Calculated properties

Al2TeS5 [P1]
functional: an optimally tuned hybrid (PBE-based)
tuned percentage of short-range HF exchange: 38.9 %
Wannier spread Ω of the orbital used for tuning: 1.98 Å²